Computed values

With r2SCAN, we obtain for the (001) TaTi₄V surface in No. 12 a work function of 3.65 eV.
With r2SCAN, we obtain for the (100) metallic lithium surface in No. 225 a surface formation energy of 0.48 J m-2.
With r²SCAN, against HSE06's band edges, we obtain for Bi_Zr in zirconium oxide in No. 29 a donor ionization energy of 3.54 eV, an EA − EV of 1.95 eV and an ionization energy of the deepest defect level, measured from the nearer band edge of 1.95 eV.
With DD-RSH-CAM, as a correction to r²SCAN+rVV10, we obtain for the (100) Na₂Se₄SnSr surface in No. 121 an ionisation energy (DD-RSH-CAM) of 7.09 eV and an electron affinity χ calculated with DD-RSH-CAM of 3.49 eV.
With r²SCAN+rVV10, we obtain for Al₈Cr₄Dy in No. 139 a proportion of the equilibrium crystal habit covered by {001} faces of 1.8 %.
Calculations on B2 RhY with r2SCAN yield a shear elastic modulus of 35 GPa and an E of 96 GPa.
With r²SCAN+rVV10, we obtain for P₄S₃Se₃ in No. 26 a density ρ of 3.50 g/cm³, a formation energy ΔEcp relative to the most competing phases of 158 meV per atom and a cohesion energy of 3.14 eV per atom.
With HSE06, we obtain for B3 zinc(II) oxide a calculated smallest direct gap of 2.41 eV. As measured, it has a band gap of 3.27 eV (zinc blende).